First-principles data

Task: estimate the PBEsol result for Zn$_3$Cu$_2$Sc$_2$ (C2/m, no. 12) (remark: without LO-TO splitting).
Answer: highest zone-center phonon 246 cm-1

Task: estimate the PBEsol result for ZnNi$_2$V (P4/mmm, no. 123) (remark: without LO-TO splitting).
Answer: highest zone-center phonon 306 cm-1

Q: What does PET-OMAD-S (machine-learned potential) give for Sn$_2$In$_2$Cu (C2/c, no. 15) (remark: without LO-TO splitting)?
A: The highest zone-center phonon is 172 cm-1.

Task: estimate the SevenNet-l3i5 (machine-learned potential) result for HfV2B6 (P6/mmm) (remark: without LO-TO splitting).
Answer: highest zone-center phonon 920 cm-1

Q: What does PBEsol give for IrRhCoNi (R3m) (remark: without LO-TO splitting)?
A: The highest zone-center phonon is 291 cm-1.

Q: What does SevenNet-0+D3(BJ) (machine-learned potential) give for Zn$_2$Mo$_3$N (P4$_1$32, no. 213) (remark: without LO-TO splitting)?
A: The highest zone-center phonon is 570 cm-1.

Task: estimate the PBEsol result for IrPtGe4 (I41/amd) (remark: without LO-TO splitting).
Answer: highest zone-center phonon 227 cm-1

Task: estimate the PET-OMAD-S (machine-learned potential) result for MoTa$_2$HfC$_4$ (C2/m, no. 12) (remark: without LO-TO splitting).
Answer: highest zone-center phonon 718 cm-1

Task: estimate the PBEsol result for Ga2AlB2P5 (Cm) (remark: without LO-TO splitting).
Answer: highest zone-center phonon 708 cm-1

Task: estimate the PET-MAD-S 1.6 (machine-learned potential) result for BiAu$_5$S$_4$ (P$\bar{1}$, no. 2) (remark: without LO-TO splitting).
Answer: highest zone-center phonon 345 cm-1

Q: What does PBEsol give for Al$_5$Co$_4$Nb (P4/mmm, no. 123) (remark: without LO-TO splitting)?
A: The highest zone-center phonon is 413 cm-1.

Task: estimate the PBEsol result for InZnPtZr (F$\bar{4}$3m, no. 216) (remark: without LO-TO splitting).
Answer: highest zone-center phonon 173 cm-1